r²SCAN+rVV10 predicts that the 121Sb Mössbauer spectrum of I₇Sb₃Se in P3m1, #156 has an antimony isomer shift referenced to InSb of -8.21 mm/s, an eQV_zz(Sb) of 2.46 mm/s, a V_zz at the Sb nucleus of -5.61 ×10²¹ V/m² and an EFG asymmetry parameter η at the Sb site of 0.11. r²SCAN+rVV10 predicts that the 121Sb Mössbauer spectrum of Sb₂Se₅Sn₂ in P3̄m1, #164 has an antimony isomer shift referenced to InSb of -7.21 mm/s, an eQV_zz(Sb) of 1.15 mm/s, a V_zz at the Sb nucleus of -2.63 ×10²¹ V/m² and an EFG asymmetry parameter η at the Sb site of 0.00.